{"compound": "non-crystalline InGaZnO4 formed by cooling at 270 kelvin per picosecond", "system": "Zn atom (bonded to 5 O at 1.91 to 2.47 Å), quenched, defect-free, sample ID 1", "method": "r2SCAN with semicore states", "remark": "such values missed their lab check; a learned potential made the glass", "nuclear quadrupole coupling constant C_Q of ⁶⁷Zn [MHz]": 24.7}